Calculated properties

TASK gives Y on Hf's site near the interface of monoclinic HfO2(001) on amorphous SiO2 (0.9 Å into the monoclinic HfO2 from interface 2, at a site bonded to 7 O) (remark: one site in one model; a metastable level in HSE06; the same calculation in HSE06 missed its lab check) a trap energy above the monoclinic HfO2 valence band, +1/0 transition of 0.60 eV and a trap energy above the monoclinic HfO2 valence band, 0/-1 transition of 0.79 eV.